CuLa₂C (Immm)
functional: MACE-MPA-0 (machine-learned potential)
formation energy from the elements: -0.06 eV/atom

PbGe₄Si (P3m1)
functional: hybrid DFT (HSE06)
average DOS within approximately ±0.2 eV of the Fermi level: 0.051 states/eV per atom

HfTiRuN3 (I4mm)
functional: SG4
average DOS within approximately ±0.2 eV of the Fermi level: 0.386 states/eV per atom

ZnPbS₂ (Pmn2₁), at 4 GPa
functional: hybrid DFT (HSE06)
calculated direct gap E_g,dir: 2.192 eV

InRuMg₂ (P6₃/mmc)
functional: rSCAN
remark: doubtful: it includes the strain energy of another functional's geometry
formation energy from the elements: -0.09 eV/atom

LiScBaSSe₂ (Cmcm), under biaxial strain of -1% in the (100) plane
functional: DFT (r2SCAN)
longest S–X distance (X = first-shell neighbor): 2.611 Å
strain perpendicular to the (100) plane: 0.635 %

ZnNiGe (P4/nmm)
functional: DFT (r2SCAN)
phonon resistivity ρ_ph perpendicular to c at room temperature: 15.28 μΩ-cm
c-axis electron-phonon resistivity at room temperature: 14.28 μΩ-cm
electron-phonon coupling constant λ: 0.461
electron mean free path (EMFP) at room temperature: 6.505 nm

InAsS3Se (P1)
functional: DFT (r2SCAN)
hole effective mass (harmonic mean over directions): 0.923 m0

Be₂MgSeS₂ (Cc)
functional: PBE0-1/3+SOC
calculated direct gap E_g,dir: 5.190 eV

AlCuTiPt (P4₂/mmc)
functional: DFT (PBEsol)
average DOS within approximately ±0.2 eV of the Fermi level: 0.583 states/eV per atom
spin polarisation near the Fermi level: 46.21 %
modulus of rigidity (Hill average): 52.39 GPa
Young's modulus (Voigt–Reuss–Hill average): 142.8 GPa
c11: 295.0 GPa
c12: 79.87 GPa

FeCN2 (P-6m2)
functional: DFT (r2SCAN)
remark: doubtful: the run may have ended in a false, metastable or unconverged electronic or spin state
formation energy from the elements: 0.02 eV/atom

Sn₂Ge₅C (R3m)
functional: DFT (r2SCAN)
calculated band-gap energy: 0.00 eV

Ti₄C₃N (Cmmm)
functional: MACE-MPA-0 (machine-learned potential)
atomic volume: 10.0 Å3/atom

Sc₄AsS₄ (I4/m)
functional: DFT (PBEsol)
average DOS within approximately ±0.2 eV of the Fermi level: 0.261 states/eV per atom
modulus of rigidity (Hill average): 52.78 GPa
Young's modulus (Voigt–Reuss–Hill average): 129.8 GPa
c11: 167.2 GPa
c12: 29.09 GPa
c13: 31.61 GPa

Ga5P4Bi (R3m)
functional: DFT (LDA)
formation energy from the elements: -0.26 eV/atom

Sc₄Te₅Se (C2)
functional: AM05
remark: doubtful
electron band mass: 0.69 m0

CuCaGe (P4/nmm)
functional: hybrid DFT (HSE06)
calculated band-gap energy: 0.00 eV

Cd₄S₃Se (I4/mmm), uniaxial strain ε = -2% along [100]
functional: DFT (LDA)
calculated band-gap energy: 0.00 eV

HfPdNiCu (Pmmm)
functional: r²SCAN+rVV10
formation energy from the elements: -0.35 eV/atom

hcp silver (P6₃/mmc)
functional: BEEF-vdW
ρλ perpendicular to the c-axis: 8.741 10⁻¹⁶ Ω m²
product of resistivity and electron mean free path along the c direction: 9.078 10⁻¹⁶ Ω m²

vanadium pentasulfide (P2₁/m), +1% biaxial (001) strain at constant perpendicular cell length
functional: r²SCAN+D3(BJ)
mean NN distance: 2.154 Å
shortest V–neighbor distance in the first coordination shell: 2.026 Å
longest V–X distance (X = first-shell neighbor): 2.656 Å

Mg₃Te₂S (Cc)
functional: DFT (r2SCAN)
formation energy from the elements: -1.24 eV/atom

GaCoLaCa (F4̄3m)
functional: PET-OMat-S (machine-learned potential)
remark: not the ground state
modulus of rigidity (Hill average): 21.15 GPa
Young's modulus (Voigt–Reuss–Hill average): 54.64 GPa
c11: 65.70 GPa
c12: 32.70 GPa
c44: 24.98 GPa
ν (Hill average): 0.292

InSc₂N₃ (Immm)
functional: DFT (r2SCAN)
remark: without LO-TO splitting
top zone-centre optical mode: 559 1/cm